We ran rev-vdW-DF2 on Ni(CO)₄(ads) → Ni(CO)₃(ads) + CO(ads) on δ-Ni₂Si(100) with Ni termination, axes b < a < c (remark: this method missed its lab check; it probably has a faster way to split; no saddle, as the path falls straight to the products) and found that its ΔE_max of the proposed path vs. adsorbed reactant is 0.08 eV and its E_max(proposed path) − E(gas-phase reactant) is -1.94 eV.
When the reaction Al(CH3CH(CH2)CH3)2* → Al(CH3CH(CH2)CH3)* + CH3CH(CH2)CH3* on Al-terminated D023-ZrAl3(110) is calculated with r²SCAN+rVV10//rev-vdW-DF2 (remark: the same calculation in rev-vdW-DF2 missed its lab check; no saddle, as the path falls straight to the products; the top lies below the separated reactants or products), the ΔE_max of the proposed path vs. adsorbed reactant is -0.05 eV.